Computed values

formula	symmetry	theory	energy of mixing from RbInS2 and RbInSe2 in the R-3m structure [meV/atom]
monoclinic Rb2In2SeS3	Pm, #6	GGA-PBEsol	6.752
monoclinic Rb2In2Se3S	Pm, #6	GGA-PBEsol	6.507